Computed values

Compound & System & Theory & Remark & d_TS(H–O) of the bond formed in the reaction [Å] & d_TS(N–Hf) of the bond formed in the reaction [Å] & N–H separation at the saddle point for the bond that breaks [Å] & Minimum possible magnitude of the transition state's imaginary frequency [cm^-1] \\
\hline
amorphous HfO2 with 6.7 OH per 100 Å² of surface & reaction imidazole → N2C3H3* + H* (by N-H scission), 1.19 nm² cell & r²SCAN+rVV10 & one patch of a glass that a learned potential made & 1.20 & 2.41 & 1.32 & 703 \\